DFT results

## monoclinic HfO2 in P21/c, Nb on Hf's site next to a vacancy of O, charge 0, spin 1/2, on the O site with 4 Hf at a mean 2.20 Å, about C1 symmetry, nucleus: Hf with 7 O at 2.04 to 2.26 Å, 3.32 Å from the atom with the most spin
DFT-HSE06 results
remark: hardly checked against measurements for such a metal; the isotropic part lacks core polarization
¹⁷⁷Hf principal hyperfine coupling constant (smallest in magnitude): 6.76 MHz
intermediate-magnitude principal value of the ¹⁷⁷Hf hyperfine tensor: 7.22 MHz
largest-magnitude principal value of the ¹⁷⁷Hf hyperfine tensor: 7.83 MHz